{"compound": "Pb₆S₅Te", "space_group": "C2/m, no. 12", "method": "DFT (PBEsol)", "computed lowest direct bandgap [eV]": 0.239}
{"compound": "GaBNP", "space_group": "C2/m, no. 12", "method": "HSE06+D3", "computed lowest direct bandgap [eV]": 2.817}
{"compound": "Ga3NPAs", "space_group": "Imm2", "system": "(010) surface, 7.4 Å film", "method": "HSEsol", "computed lowest direct bandgap [eV]": 0.732}
{"compound": "InSnSe3", "space_group": "P-31m", "system": "sheet, 1 layer", "method": "r2SCAN+D3(BJ)", "computed lowest direct bandgap [eV]": 1.445}
{"compound": "MgSi₂O₅", "space_group": "Cmcm, no. 63", "method": "HSE12s", "computed lowest direct bandgap [eV]": 7.249, "harmonic mean of the directional hole effective masses [m₀]": 2.668}
{"compound": "(001)-oriented K₂HgTe₂ surface", "space_group": "C2/m, no. 12", "system": "film thickness 8.4 Å", "method": "HISS", "computed lowest direct bandgap [eV]": 2.910}
{"compound": "(001)-oriented Sn₃Se₄ surface", "space_group": "C2/m, no. 12", "system": "film thickness 12.4 Å", "method": "r2SCAN+rVV10", "remark": "doubtful: the gap is so narrow that the bands may be crossed or inverted", "computed lowest direct bandgap [eV]": 0.159}
{"compound": "CsHSe", "space_group": "R3m, no. 160", "method": "HSE06 hybrid DFT", "computed lowest direct bandgap [eV]": 3.742, "harmonic mean of the directional hole effective masses [m₀]": 0.890}
{"compound": "(100)-oriented Ag₃PSe₄ surface", "space_group": "Pmn2₁, no. 31", "system": "film thickness 7.8 Å", "method": "HLE17", "computed lowest direct bandgap [eV]": 1.916}
{"compound": "InGa₅Se₂S₄", "space_group": "Cm, no. 8", "system": "2D sheet, 2-layer-thick film", "method": "HSE06+D3", "computed lowest direct bandgap [eV]": 2.569}
{"compound": "ScBi3O6", "space_group": "P21/c", "system": "(010) surface, 12.3 Å film", "method": "r2SCAN+rVV10", "computed lowest direct bandgap [eV]": 2.763}
{"compound": "(110)-oriented LaScAgGa surface", "space_group": "F-43m, no. 216", "system": "film thickness 5.1 Å", "method": "HSE06 hybrid DFT", "remark": "doubtful: the gap is so narrow that the bands may be crossed or inverted", "computed lowest direct bandgap [eV]": 0.267}
{"compound": "CdHg₂Se₂Te", "space_group": "Cmc2₁, no. 36", "method": "HISS", "computed lowest direct bandgap [eV]": 0.757}
{"compound": "Li₂CaI₄", "space_group": "C2/m, no. 12", "method": "DFT (PBEsol)", "computed lowest direct bandgap [eV]": 3.893}
{"compound": "SnPt₂Se₆", "space_group": "P-31m, no. 162", "system": "2D sheet, 2-layer-thick film", "method": "rev-vdW-DF2", "computed lowest direct bandgap [eV]": 1.028}
{"compound": "(010)-oriented Cs₂Li₃I₅ surface", "space_group": "C2/m, no. 12", "system": "film thickness 9.3 Å", "method": "r2SCAN+D3(BJ)-ATM", "computed lowest direct bandgap [eV]": 4.504}
{"compound": "(110)-oriented BiGaSe₃ surface", "space_group": "P2₁/m, no. 11", "system": "film thickness 13.9 Å", "method": "SOGGA", "computed lowest direct bandgap [eV]": 1.213}
{"compound": "Hf₃Zr₂S₄Se₆", "space_group": "Cm, no. 8", "system": "2D sheet, 1-layer", "method": "HSE06+D3", "computed lowest direct bandgap [eV]": 1.455}
{"compound": "(100)-oriented Ag₂GeSTe₂ surface", "space_group": "Cmc2₁, no. 36", "system": "film thickness 19.5 Å", "method": "HSEsol", "computed lowest direct bandgap [eV]": 0.974}
{"compound": "Zn2SnO4", "space_group": "Cmmm", "method": "DFT (PBEsol)", "computed lowest direct bandgap [eV]": 0.748}
{"compound": "InGeO3", "space_group": "P-31m", "system": "(10-10) surface, 18.5 Å film", "method": "DFT (PBEsol)", "computed lowest direct bandgap [eV]": 1.248}
{"compound": "WMo₄S₁₀", "space_group": "Cm, no. 8", "system": "2D sheet, 2-layer-thick film", "method": "HSE06+D3(BJ)", "computed lowest direct bandgap [eV]": 2.112, "harmonic mean of the directional hole effective masses [m₀]": 0.919, "experimental value": "Mo0.8W0.2S2 (alloy, P63/mmc): optical gap = 1.82 eV (monolayer, PL emission energy, photoluminescence)"}
{"compound": "PbSe2", "space_group": "Pa-3", "method": "DFT (PBEsol)", "computed lowest direct bandgap [eV]": 0.514}
{"compound": "CaPb4S5", "space_group": "Immm", "system": "(010) surface, 8.8 Å film", "method": "SG4", "computed lowest direct bandgap [eV]": 1.082}